{"formula": "(110)-oriented tetragonal ZnGa2SnN4 surface", "sg": "No. 111", "xc": "r2SCAN", "surface formation energy [J/m^2]": 1.84}
{"formula": "CaCuZn4", "sg": "P-6m2", "case": "(11-21) surface", "xc": "PBEsol", "surface formation energy [J/m^2]": 1.13}
{"formula": "orthorhombic CaTiO3", "sg": "Pnma", "case": "(001) surface", "xc": "r2SCAN", "surface formation energy [J/m^2]": 1.13}
{"formula": "CoNiBe2", "sg": "Pmc21", "case": "(100) surface", "xc": "r2SCAN", "surface formation energy [J/m^2]": 2.43}